DFT results

* RhSi [Pnma, No. 62], iodine interstitial, alternative low-energy site, I kicks out a host Si atom and occupies its site, coordinated by 6 Rh and 3 Si, 0.10 Å from the nearest ideal Si position, with host Si displaced off-lattice: r2SCAN+rVV10 on rescaled r2SCAN geometries (remark: not checked against measurements; the lowest interstitial has a host atom off its site, which may take a high barrier to reach; the small cell strains the interstitial, raising its energy) relative energy (above r2SCAN's most stable site, which has I next to 6 Rh and 4 Si, host Si displaced off the lattice sites; without zero-point energy) 0.05 eV
* Al3Ni2 [P-3m1, No. 164], iodine interstitial, other low-energy I position, neighbour shell 6 Al/4 Ni, with host Al/Ni displaced from ideal sites, 0.71 Å from the nearest ideal Al site: r2SCAN+rVV10 on rescaled r2SCAN geometries (remark: not checked against measurements; the lowest interstitial has a host atom off its site, which may take a high barrier to reach) relative energy (above r2SCAN's most stable site, which has I next to 6 Ni and 6 Al, host Al displaced off the lattice sites; without zero-point energy) 0.19 eV
* NiSi [Pnma, No. 62], oxygen interstitial, another low-energy site, O next to 3 Si, host Ni displaced off lattice sites, 1.17 Å from the nearest ideal Ni site: r2SCAN+rVV10 on rescaled r2SCAN geometries (remark: not checked against measurements) relative energy (above r2SCAN's most stable site, which has O next to 1 Si and 3 Ni; without zero-point energy) 0.01 eV